Simulation summary

| compound | symmetry | system | method | remark | result |
|---|---|---|---|---|---|
| Ge1 O4 Sn1 | C2, no. 5 | under 7.5 GPa pressure | PBEsol | - | cell volume per atom 13.1 Å³ per atom |
| Al2 C1 Ir1 Ni4 Ru1 | P4/mmm, no. 123 | uniaxial strain ε = +3.6% along [110] | optPBE-vdW | - | density of states within about 0.4 eV of the Fermi energy 0.615 states/eV per atom |
| Ga3 In3 Se4 Te2 | - | freestanding sheet | r2SCAN | doubtful | conduction band minimum below the vacuum level 4.06 eV |
| Ga4 In3 Pt1 Sr2 | P4̄m2, no. 115 | - | r2SCAN+SOC | - | cell volume per atom 23.3 Å³ per atom |
| CmPt₂ | Fd3̄m, no. 227 | under 6 GPa pressure | WC | - | theoretical bandgap 0.00 eV |
| C4 Nb2 Ta1 W1 | R3m, no. 160 | - | OFR2 | - | density of states within about 0.2 eV of the Fermi energy 0.355 states/eV per atom |
| ZrNb3Se8 | R-3m | +2.4% biaxial strain in the (0001) plane | r2SCAN | - | theoretical bandgap 0.00 eV |
| La2PdPtIn2N2 | P21/m | - | r2SCAN | - | calculated density 8.810 g/cm^3; mean NN distance 2.363 angstrom; a 7.872 angstrom; length of lattice vector b 3.938 angstrom; lattice constant c 10.18 angstrom; lattice angle β of the conventional cell 90.10 deg |
| Ag3 La4 Pd1 | Pmm2, no. 25 | - | PBEsol | - | heat of formation -0.36 eV atom⁻¹ |
| CoPO | P213 | - | PBEsol | - | heat of formation -1.09 eV atom⁻¹ |
| Al2 In2 N3 Sb1 | R3m, no. 160 | - | PET-OMat-S (machine-learned potential) | - | elastic stiffness constant C11 181.9 GPa; elastic stiffness constant C12 83.62 GPa; elastic stiffness constant C13 16.61 GPa; elastic stiffness constant C33 102.2 GPa; elastic stiffness constant C44 -27.71 GPa |
| Pd4Cu3Sn2 | C2/m | - | HISS | - | cell volume per atom 15.0 Å³ per atom |
| Se3 Ti2 | R3̄m, no. 166 | - | vdW-DF3-opt1 | - | cell volume per atom 20.0 Å³ per atom |
| Ba1 Ga4 O7 | Pmn2₁, no. 31 | - | PBEsol | - | theoretical smallest direct gap 2.776 eV |
| Fe6 Ni7 Pt1 | P4/mmm, no. 123 | under 4.5 GPa pressure | r2SCAN | - | net spin moment 1.58 μB/atom |
| Fe1 Mo3 | Pm3̄n, no. 223 | using the V₃Fe cell parameters | r2SCAN | doubtful | density of states within about 0.2 eV of the Fermi energy 0.609 states/eV per atom |
| Ba1 O6 Sr1 Zr2 | R3m, no. 160 | - | HISS | - | theoretical bandgap 5.70 eV |
| C24H56BiI9N4 | P-1 | +3% uniaxial strain along [010], other dimensions held | r2SCAN | - | harmonic mean of the directional hole effective masses 2.828 mₑ; elastic strain energy 0.272 meV per atom; uniaxial tensile stress (negative in compression) 0.217 GPa |
| Bi1 Sc4 Se3 | Pmmm, no. 47 | - | PBEsol | - | density of states within about 0.4 eV of the Fermi energy 0.562 states/eV per atom; ΔE relative to the I4/mmm configuration -14.80 meV per atom |
| Ni1 Sc1 Ti1 | P6̄2m, no. 189 | - | HSE06 | - | density of states within about 0.2 eV of the Fermi energy 0.449 states/eV per atom |
| SrMoTeO6 | P312 | - | r2SCAN | - | cell volume per atom 14.8 Å³ per atom |
| Y2ScNbO7 | Cmcm | - | optPBE-vdW | doubtful: it includes the strain energy of another functional's geometry | heat of formation -3.48 eV atom⁻¹ |
| Pb2 Zr1 | Fddd, no. 70 | - | SevenNet-l3i5 (machine-learned potential) | - | lowest zone-centre optic mode frequency (negative when imaginary) 33.78 cm-1 |
| Al4 As3 In2 N3 | P3m1, no. 156 | - | PET-OMat-S (machine-learned potential) | without LO-TO splitting | highest phonon wavenumber at q = 0 (without LO–TO splitting) 694 cm-1 |